DFT results

LDA on r2SCAN+rVV10 geometries run on free-standing (101) slab of polar orthorhombic (Pca21) ZrO2 with 6 cation layers, polar axis c, with 1 × (OH⁻ added on the positive face and H⁺ added on the negative face) per 37 Å² cell (remark: not checked against measurements; the bare film is only metastable) finished: energy of reaction of the pristine film with H2O, per charge pair formed on its faces (negative if exothermic) = -2.836 eV